A-site-ordered perovskite Cu₃Fe₄GdO₁₂(100) surface, terminated by half a plane of O, with half a plane of Fe, half a plane of O and 2 O beneath, from the bulk band edges
functional: r²SCAN+U
E_vac − E_CBM: 5.2 eV